Simulation summary

rhombohedral NaAlSSe(11-20) slab [R3m], 12.6 Å film | DFT-PBE | IP: 4.86 eV
AlBN2, (11-20) film, about 9 Å thick ({110} on the underlying cubic axes), with As for the outermost N | DFT-PBE | IP: 5.15 eV
bridgmanite (MgSiO3) [Pnma], (001) surface, 4.8 Å film | DFT (LDA) | IP: 6.33 eV
trigonal SnSSe [P3m1], two-dimensional structure, 2 layers | PBE+D3(BJ) | IP: 5.96 eV
1T-SnSe2, two-dimensional structure, 4 layers | HSEsol | IP: 6.43 eV
β-H2CdO2, two-dimensional structure, 1 layer | r²SCAN+D3(BJ) | IP: 4.65 eV
Ga3Al2As2Sb3 [R3m], (11-20) surface, 8.5 Å film | DFT-PBE | IP: 4.80 eV
orthorhombic Ta2O5(010) slab [Pmmn], 19.7 Å film | HSE06@PBE | IP: 6.85 eV
monoclinic In2Ge2O7(110) slab, 10.6 Å film | DFT-PBE | IP: 7.39 eV
anatase HfO2(001) slab, 5.2 Å film | DFT-PBEsol | IP: 5.92 eV
rhombohedral InGaMgO4(11-20) slab [R3m], 6.7 Å film | DFT-PBE | IP: 5.94 eV
rock-salt RbF(001) slab, 17.2 Å film | hybrid DFT (HSE06) | IP: 7.07 eV
SnPbGe6S3Se5, sheet | DFT-PBE (remark: doubtful) | IP: 4.66 eV
Ga5PAs2Sb2 [Imm2], (100) surface, 4.2 Å film | BLYP | IP: 4.72 eV
rock-salt NaH(001) slab, 21.5 Å film | WC | IP: 4.14 eV
tetragonal BaO2 [I4/mmm], (110) surface, 8.0 Å film | DFT-PBEsol | IP: 3.22 eV
α-Bi2Se3, two-dimensional structure, 3 layers | PBEsol+D3(BJ) | IP: 5.52 eV
rhombohedral Zr2Rh2BiSb(11-20) slab [R3m], 4.5 Å film | revPBE | IP: 3.93 eV
rhombohedral MnBi2Te4 [R-3m], two-dimensional structure, 1 layer | PBE+D3(BJ) | IP: 4.67 eV
monoclinic SnBiSbTe4 [C2/m], two-dimensional structure, 1 layer | r²SCAN+rVV10 (remark: doubtful) | IP: 5.04 eV
Bi2Sb4Se9, two-dimensional structure | optB88-vdW | IP: 5.78 eV
Bi5SbTe3Se6, sheet | PBEsol+D3 (remark: doubtful) | IP: 5.43 eV
orthorhombic ordered Sn0.5Si0.5O2(010) slab [Cmmm], 9.7 Å film | DFT-PBEsol | IP: 7.02 eV
monoclinic Ga2GeSiO7(010) slab [Cm], 8.1 Å film | DFT-PBE | IP: 7.35 eV
ordered Hg0.5Zn0.5F2, thin film exposing the (100) face, about 10 Å thick ({110} on the underlying tetragonal axes), with Cl for the outermost F | DFT (LDA) | IP: 7.04 eV
AlN, (001) film, about 10 Å thick, with Sc for the outermost Al | DFT (LDA) | IP: 2.89 eV
TiSn2S6, sheet | SCAN | IP: 6.79 eV
trigonal ordered Ge0.75Si0.25(11-20) slab [P3m1], 7.9 Å film, hydrogen-capped | DFT-PBEsol | IP: 4.69 eV
tetragonal Bi2O2Se(101) slab [I4/mmm], 7.4 Å film | revPBE+D3(BJ) | IP: 4.38 eV; vs experiment: Bi2O2Se (I4/mmm): ionisation energy 5.1 eV (n-type, valence band level)
Hg5SSe2Te2 [R3m], (11-20) surface, 4.4 Å film | DFT-PBE | IP: 5.13 eV
monoclinic ZrO2(010) slab, 10.5 Å film | DFT (LDA) | IP: 4.01 eV
WMoSe3S, two-dimensional structure | DFT-PBE (remark: doubtful) | IP: 5.19 eV